First-principles data

With LAK, we obtain for TiCuGe (Pnma, No. 62) (r2SCAN-relaxed structure, b < a < c) a ρ₀λ product along a (constant mean free path approximation) of 13.7 ×10⁻¹⁶ Ω m², a ρ₀λ product along b (constant mean free path approximation) of 24.6 ×10⁻¹⁶ Ω m², a c-axis ρ₀λ figure of merit in the constant-mean-free-path approximation of 24.6 ×10⁻¹⁶ Ω m² and a ρλ (constant λ, from direction-averaged σ) of 19.5 ×10⁻¹⁶ Ω m².
With LAK + Boltzmann transport, we obtain for MnP-type NiSi(010) with 4.4 Cl atoms per nm², deposited at random and annealed (mean of 2 samples, 114 Å² surface cell) (remark: the same calculation in r2SCAN missed its lab check on pure metals) a diffuse scattering fraction 1 - p (0 for specular scattering) of 0.728, a surface-scattering contribution to the resistivity–thickness product per surface, thick-film limit, averaged over current directions of 15.83 μΩ cm nm, a resistivity increase due to surface scattering times film thickness, per surface, for thick films carrying current along [100] of 12.58 μΩ cm nm and a resistivity increase due to surface scattering times film thickness, per surface, for thick films carrying current along [001] of 19.09 μΩ cm nm.
With r2SCAN+rVV10, we obtain for a shorted capacitor of wurtzite Al0.67Sc0.33N (0001) on Pt(111) and under Al(111) (8 cation planes thick, ordered alloy with zigzag chains of the rarer cation, fcc Pt and fcc Al strained to fit the film, abrupt single-domain model, at the top electrode) (remark: this method missed its lab check; an electrode reconstructed; includes any change in the interface's bonding) a ΔφBn on switching P from pointing toward the electrode to pointing away from it of 0.05 eV, an electron barrier change ΔΦn upon switching, scaled to the thick-film limit (polarization away from the electrode minus toward it) of 0.05 eV and an effective interfacial screening length of 0.002 Å.
With PBE0-D3(BJ)//ωB97X-D3(BJ), we obtain for vapor-phase InF(NH2) splitting into neutral InF and NH2 fragments (remark: not checked against measurements) a bond dissociation energy D_0 of 0.83 eV.
With PBE0-D3(BJ), we obtain for the gas-phase reaction HfCl(NMe2)3 → Hf(NMe2)3 + Cl (remark: not checked against measurements) a bond dissociation enthalpy at 298 K of 538.2 kJ mol⁻¹ and a reaction entropy at a temperature of 298 K and a pressure of 1 bar of 138 J/(mol K).
With binary-encounter-Bethe (BEB) theory on Hartree-Fock orbitals with an ωB97M-V threshold, we obtain for gaseous BrF2 (name: bromine difluoride) (remark: not checked against measurements) a Maxwellian EII rate coefficient at kT_e = 2 eV of 2.7e-17 m³/s, a Maxwellian EII rate coefficient at kT_e = 3 eV of 3.5e-16 m³/s, a Maxwellian EII rate coefficient at kT_e = 5 eV of 3.4e-15 m³/s and a Maxwellian EII rate coefficient at kT_e = 10 eV of 2.4e-14 m³/s.
With ωB97M-V//ωB97X-D3(BJ), we obtain for the gas-phase dissociation IrF3(OH)⁻ → IrF3 + OH⁻ (remark: not checked against measurements) a dissociation energy (T = 0 K) of 5.34 eV.
With ωB97X-D3(BJ), we obtain for the transition state in the vapor-phase reaction of SiCl3(CH2CH2CH3) and Si(NH2)4 (product Si(NH2)3(NHSiCl2(CH2CH2CH3)), byproduct HCl) (singlet path, step 1 of 2; second reactant: a molecular model of an amino group; surface modeled: silicon nitride) an absolute value of the imaginary frequency of 116 cm-1 and a Hirshfeld charge of the first reactant fragment of -0.31 e.
With RPBE//r2SCAN+rVV10, we obtain for the reaction OH(surface) + 1/2 Cl2(g) → Cl(surface) + 1/2 O2(g) + 1/2 H2(g) on hydroxylated monoclinic HfO2(-111) with terminal and bridging OH coverages of 2.3 and 2.3 per nm², in which 3.1 OH per nm² have been replaced by Cl (1.31 nm² surface cell) (remark: not checked against measurements) an average reaction energy from zero to this coverage of 1.19 eV.
Calculations on Cr on Cd's site in zinc-blende CdS (F-43m) with r2SCAN with HSE06 band edges (remark: less sure for a partly filled d or f shell; this method missed its lab check) yield a (2+/1+) defect level above the top of the valence band of 0.41 eV, a (2+/1+) defect level below the bottom of the conduction band of 1.70 eV, a (1+/0) defect level above the top of the valence band of 1.22 eV and a donor ionization energy (1+/0) of 0.89 eV. As measured, CdS (P63mc) has a defect level below the conduction band of 1.5 eV (for Cr, donor, Cr2+(d4), approximate value) and a defect level above the valence band of 1.47 eV (for Cr, donor (0/+), substitutional on cation site).
With DFT (r2SCAN), we obtain for an O atom (bonded to 1 In, 2 Ga and 1 Zn; 3.98 Å from the defect) at interstitial H (charge -1; as a hydroxyl; nearest metals Ga at 2.3 Å, Ga at 2.8 Å, In at 3.3 Å, In at 3.3 Å and In at 3.6 Å) in amorphous InGaZnO4 (cooled at 270 K/ps) (remark: not checked against measurements; a learned potential made the glass; metals trap two of the electrons, and in HSE06 such forms are almost never as stable as charge +1; without the cell's charged background, about 0.2 eV higher per unit of positive charge; with the core hole its sign may differ) an O 1s binding energy shift in the initial-state approximation, relative to the O mean in the pristine film of 0.68 eV and an initial-state contribution to the O 1s binding energy shift, referenced to the same atom with no defect present of 0.10 eV.
With PBE0-D3(BJ)//ωB97X-D3(BJ), we obtain for the gas-phase ion-pair formation e⁻ + InH2(NEtMe) → InH(NEtMe)⁺ + H⁻ + e⁻ (remark: not checked against measurements) a 0 K thermochemical threshold energy of 8.55 eV.
With DFT (r2SCAN), we obtain for an O atom (neighbours Ga at 1.84 Å (which has 4 O), Ga at 2.10 Å (5 O), In at 2.26 Å (5 O), In at 2.43 Å (6 O); 3.83 Å from the defect) at an O vacancy holding one H (charge +1; as H on metal; the missing O was bonded to 2 In and 1 Zn; nearest metals In at 1.9 Å, Zn at 2.3 Å, In at 2.6 Å, Ga at 2.9 Å and Ga at 3.3 Å) in In-Ga-Zn oxide (amorphous, 3:2:1 metal atomic ratio) (remark: such values missed their lab check; a learned potential made the glass; includes a lasting rearrangement of the glass) a ¹⁷O C_Q of 1.59 MHz and a η (EFG) of 0.55.
With HSE06-D3(BJ)//r2SCAN+rVV10, we obtain for the reaction Si2H6(g) → SiH3* + SiH3* (dissociative adsorption) at the two atoms of one dimer (bare Si and bare Si) on H-covered silicon (001) surface with 2×1 periodicity, apart from the reaction site, containing one As atom in the nearest like top-layer site not bonded to the reaction site (no H on As, 2.36 nm² surface cell) (remark: not checked against measurements) a binding energy before reaction (negative if bound) of -0.66 eV and a ΔE_rxn from the separated reactants to the product of -2.89 eV.
Calculations on the aqueous equilibrium [AsO2(OH)2]⁻ + H3PO4 ⇌ [As(HPO4)(OH)4]⁻ (ligand, in any protonation state: phosphate) with DLPNO-CCSD(T)/CBS//B3LYP-D4 plus ωB97M-V/SMD solvation with no outer waters (remark: not checked against measurements, and ωB97M-V/SMD's mean absolute error on binding constants is 8.1 log units) yield a common logarithm of the reaction equilibrium constant at 25 °C of -1.9.
With RPBE//rev-vdW-DF2, we obtain for an adlayer of (CH3)3CN on Si-terminated Mo5Si3(110) (1.68 nm² cell) (remark: not checked against measurements; the surface itself rearranges; a forced packing, past saturation) an average formation energy ΔE_form per adsorbed species at 4.8 adsorbates/nm², with gaseous CH4, NH3 and H2 as references of 4.95 eV.